Computed values

Compound & Case & Method & Remark & Result \\
\hline
fluorine at the Σ3 (111)[1$\bar{1}$0] symmetric tilt grain boundary in fcc rhodium & 0.75 nm² per solute atom & DFT (PBEsol) & the same calculation in r2SCAN missed its lab check & ΔE$_{seg}$ for the most stable segregation site, bulk Rh substitutional reference (negative = attractive) -0.18 eV \\
Cu at the coincidence interface of Rh(111) with β-Si3N4(0001) & substituting for Rh 3.3 Å from the interface plane, one solute atom per 1.56 nm², matched at 25:3 surface cells, rotated by 30°, Si3N4 strained by 2% and 2% & r2SCAN meta-GGA & not checked against measurements; an idealized interface, with no sites tried inside the Si3N4 & E$_{seg}$ relative to a substitutional site in bulk Rh (negative if bound) -0.24 eV \\
Si at the coincidence interface of Rh(111) with O-terminated α-quartz SiO2(0001) & one solute atom per 0.81 nm², matched at 13:4 surface cells, rotated by 13.9°, SiO2 strained by -1.5% and -1.5% & r2SCAN meta-GGA & not checked against measurements; an idealized interface, with no sites tried inside the SiO2; a lower, rearranged form isn't counted & ΔE$_{seg}$ for the most stable segregation site, bulk Rh substitutional reference (negative = attractive) -1.53 eV \\
S at the coincidence interface of Rh(111) with Ti-terminated TiN(111) & substituting for Rh 1.0 Å from the interface plane, one solute atom per 1.00 nm², matched at 16:13 surface cells, rotated by 13.9°, TiN strained by -0.4% and -0.4% & r2SCAN meta-GGA & not checked against measurements; an idealized interface, with no sites tried inside the TiN & E$_{seg}$ relative to a substitutional site in bulk Rh (negative if bound) -0.29 eV \\
P at the Rh(111)/α-Al$_{2}$O$_{3}$(0001) coincidence interface with Al-terminated α-Al$_{2}$O$_{3}$ & solute coverage 1 atom per 0.75 nm², 3:1 coincidence cell, 30° rotation, Al$_{2}$O$_{3}$ strained -2.2% and -2.2% & RPBE & not checked against measurements; an idealized interface, with no sites tried inside the Al2O3; the cell's two interfaces act on each other across the thin layer & ΔE$_{seg}$ for the most stable segregation site, bulk Rh substitutional reference (negative = attractive) -0.89 eV \\
fluorine at the coincidence-lattice interface of rhodium (111) with the nitrogen-terminated (0001) face of WC-type TaN & most compressed Rh site substituted (one solute per 1.00 nm²), 16:13 commensurate cells, misorientation 13.9°, TaN strains 1.5% and 1.5% & r2SCAN meta-GGA & not checked against measurements; an idealized interface, with no sites tried inside the TaN & E$_{seg}$ relative to a substitutional site in bulk Rh (negative if bound) -0.36 eV \\
Al at the coincidence interface of Rh(111) with Si-terminated 3C-SiC(111) & one solute atom per 0.75 nm², matched at 4:3 surface cells, rotated by 30°, SiC strained by 0.7% and 0.7% & r2SCAN meta-GGA & not checked against measurements; an idealized interface, with no sites tried inside the SiC & ΔE$_{seg}$ for the most stable segregation site, bulk Rh substitutional reference (negative = attractive) -0.07 eV \\
F at the coincidence-site interface formed by Rh(111) and wurtzite-type AlN(000$\bar{1}$) with N termination & most open Rh site substituted (one solute per 0.75 nm²), 4:3 commensurate cells, misorientation 30°, AlN strains -0.1% and -0.1% & r2SCAN meta-GGA & not checked against measurements; an idealized interface, with no sites tried inside the AlN & E$_{seg}$ relative to a substitutional site in bulk Rh (negative if bound) -1.73 eV \\
interfacial Si in coherently matched Rh(111)/Ru(0001) & 0.75 nm² of interface per solute atom, supercell with 1:1 surface cells, rotation angle 0°, in-plane strains in Ru of -0.6% and -0.6% & RPBE & not checked against measurements; an idealized interface, with no sites tried inside the Ru & ΔE$_{seg}$ for the most stable segregation site, bulk Rh substitutional reference (negative = attractive) 0.04 eV \\